DFT results

GaP incorporating 20% GaAs and 10^16.5 mercury atoms per cm³, grown at 725 °C with anion share 0.5 under a hydrogen pressure of 10^−1.5 bar and subsequently heat-treated at 375 °C by VASP (PBEsol with hybrid band edges) -> log10 hole carrier concentration (cm-3) 16.46, log10 of the compensating charge density in cm⁻³ 12.24, μ − μ<sub>sat</sub> -0.0313 eV
BiCd<sub>2</sub>O<sub>2</sub>(PO<sub>4</sub>) (P2<sub>1</sub>2<sub>1</sub>2<sub>1</sub>, no. 19) by r2SCAN meta-GGA -> computed minimum direct band gap 3.21 eV
Li–O pair in GaN by VASP (HSE06 on PBE+U geometries) -> energy level above the valence-band maximum (VBM) 0.9414 eV, E<sub>b</sub> (hole capture) 0.105 eV, DLTS peak position 393 K, radiative electron capture rate constant 0.189 10⁻¹³ cm³/s
Zn<sub>4</sub>B<sub>6</sub>O<sub>12</sub>S (I-43m, no. 217) by r2SCAN+rVV10 -> formation energy -2.3 eV/atom